First-principles data

According to hybrid DFT (HSE06), ScAlGa₂Nb₄O₁₆ (P1) (remark: doubtful: it includes the strain energy of another functional's geometry) has a ScGaNb₂O₈–AlGaNb₂O₈ mixing energy (P1̄ endmembers as reference) of 6.188 meV/atom.